cubic K₃Bi, Se-on-Bi substitution (Se_Bi), site fraction 1/8; DFT-PBEsol; calculated electronic gap between occupied and empty levels: 0.000 eV
Ti₄AlN₃ (P6₃/mmc), Ga-on-Al substitution (Ga_Al), dopant: Ga, 25%; DFT-r2SCAN; calculated electronic gap between occupied and empty levels: 0.000 eV
Pb₈S₇Se (Cmmm), Sn-on-Pb substitution (Sn_Pb) (site 4 of 4), dopant: Sn, 6.25%; DFT-PBEsol; calculated electronic gap between occupied and empty levels: 0.000 eV
beta-PbO₂ (P4₂/mnm), C-on-O substitution (C_O), dopant: C, 12.5%; DFT (LDA); calculated electronic gap between occupied and empty levels: 0.000 eV
Pb2SSe (Pmmm), neutral Se-on-Pb antisite (next to 6 Se), 24-atom cell; HSE03; calculated electronic gap between occupied and empty levels: 0.000 eV
W₃MoS₄Se₂Te₂ (P3m1), neutral missing Mo atom (v_Mo), 48-atom supercell; DFT-PBEsol; calculated electronic gap between occupied and empty levels: 0.000 eV
Ga₄PAs₃ (P3m1), neutral missing As atom (v_As) (site 1 of 6), 48-atom supercell; DFT-PBEsol; calculated electronic gap between occupied and empty levels: 0.000 eV
alpha-GeTe (R3m), Bi substituting for Ge, 1 in 27; DFT-HSE06; calculated electronic gap between occupied and empty levels: 0.000 eV